Ge3AsP2 (C2/m, #12), freestanding sheet, 1 monolayer by sX-LDA -> E_vac − E_CBM 3.94 eV
V3WAl2C2 (P3m1, #156) by N12 -> N(E) within ~0.4 eV of EF 0.600 states/eV per atom
YCuBC (P4/nmm, #129), Ni_Cu, site fraction 1/8 by LDA (remark: doubtful: it includes the strain energy of another functional's geometry) -> substitution energy -0.53 eV
Nb5As4 (I4/m, #87), Cr_Nb (12-fold site), site fraction 1/15 by PBEsol -> N(E) within ~0.4 eV of EF 0.441 states/eV per atom
BeHg2PbS4 (P-42m, #111) by optB86b-vdW -> photon energy at which the absorption coefficient reaches 10 μm⁻¹ 1.534 eV, optical reflectance for 589 nm light 33.73 %, index of refraction at 589 nm 3.616, imaginary refractive index (589 nm) 0.720, index of refraction at 193 nm 1.703, imaginary refractive index (193 nm) 1.618
IrCuIn4 (P4/mmm, #123) by HSE06 -> N(E) within ~0.4 eV of EF 0.365 states/eV per atom
Co4ZnGa3 (R-3m), (11-20) surface, 6.0 Å film by PBEsol (remark: doubtful) -> spin polarization near EF -47.97 %
(001) BiGaO3 surface (P21/c, #14), t_film = 11.3 Å by HISS+SOC (remark: doubtful: it includes the strain energy of another functional's geometry) -> surface energy σ 0.41 J/m2
Mn2Hg5 (P4/mbm), (100) surface, 4.9 Å film by r2SCAN -> N(E) within ~0.2 eV of EF 0.452 states/eV per atom, maximum local spin moment 4.356 Bohr magnetons
MgAu8Ga2 (P-1, #2) by HSE06 (remark: doubtful) -> N(E) within ~0.4 eV of EF 0.206 states/eV per atom
CaPt3P (I4mm, #107) by PBEsol (remark: without LO-TO splitting) -> highest Γ-point phonon frequency 453 cm⁻¹
CaAgAsO4 (I-4) by HSE06 -> computed Eg^dir 3.622 eV
(010) AgCu3Au4Sn4 surface (C2/m, #12), t_film = 6.5 Å by HISS -> computed band gap 0.00 eV
La2IrIn8 (Cmmm), Sr substituting for La, 1 in 6 by r2SCAN -> N(E) within ~0.4 eV of EF 0.386 states/eV per atom
tetradymite-type Bi2Te2Se, Sc_Bi, site fraction 1/14 by PBEsol (remark: doubtful: it includes the strain energy of another functional's geometry) -> substitution energy -2.50 eV
TiIrP (P31m, #157), C_P (9-fold site), site fraction 1/9 by HSE06 (remark: doubtful: it includes the strain energy of another functional's geometry) -> substitution energy 3.08 eV
Mn3Ge (I4/mmm, #139), Fe_Mn (site 1 of 2), site fraction 1/24 by PBEsol -> substitution energy 0.30 eV
Ta4Nb3C7 (R-3m, #166) by r2SCAN+SOC -> N(E) within ~0.4 eV of EF 0.328 states/eV per atom
La2AgSi, thin (010)-oriented layer, ca. 9 Å thick, in the ordered crystal's own setting, outermost Ag sites occupied by Li by AM05 -> N(E) within ~0.2 eV of EF 0.921 states/eV per atom
Y5Sb3 (P63/mcm, #193), In_Sb, site fraction 1/12 by r2SCAN -> unit-cell parameter a 8.974 Å, cell parameter along the c axis 6.383 Å, average distance from the dopant site to its 11 nearest neighbors 3.317 Å, relative change in mean atomic volume 0.565 %
Mn3B4 (Immm, #71) by HSE06 -> magnetization M 1.08 μB/atom
NiAu4Cu5 (P4/mmm) by r2SCAN -> unit-cell parameter a 2.819 Å, cell parameter along the c axis 17.35 Å, ρ 14.02 g/cc, average distance from each atom to its closest neighbor 2.618 Å, shortest interatomic distance 2.434 Å
(101) MoIr3Al2 surface (P4/mmm, #123), t_film = 13.8 Å by HSE06 -> work function Φ 4.08 eV
Fe5Al8 (I-43m), Sb substituting for Al (12-fold site), 1 in 16 by PBEsol -> unit-cell parameter a 8.779 Å, average distance from the dopant site to its 12 nearest neighbors 2.698 Å, relative change in mean atomic volume 1.881 %
(001) YPt4Ge surface (Pmma, #51), t_film = 6.8 Å by HISS (remark: doubtful) -> N(E) within ~0.2 eV of EF 0.327 states/eV per atom
SbP3 (R3, #146) by HSE06 -> atomic volume 22.7 Å³/atom
IrAl6Si2 (P-62m, #189) by PET-OMat-S (machine-learned potential) -> formation energy per atom -0.25 eV/atom
Al2Se3 (Imm2, #44) by HSE03 -> computed band gap 2.29 eV; vs experiment: Al2Se3 (defect wurtzite, P63mc): band gap = 3.1 eV (300 K)
SrSn5Te6 (C2/m, #12) by r2SCAN+rVV10 -> harmonic mean of the directional hole effective masses 0.102 m_0
NbSi2 (P3112), neutral N interstitial, 27-atom cell, Si-rich by r2SCAN+rVV10 (remark: doubtful: it includes the strain energy of another functional's geometry) -> defect formation enthalpy ΔHf 1.40 eV
VWMoRu (F-43m, #216) by MS1 -> N(E) within ~0.2 eV of EF 0.912 states/eV per atom, average electron speed at the Fermi level 3.626 10⁵ m/s
Y2Sc3InN6 (P2/m), neutral N vacancy (next to 1 In, 3 Sc and 2 Y), 24-atom cell by r2SCAN -> mean outward NN displacement Δr around the defect 0.053 Å, max. displacement of host atoms 0.187 Å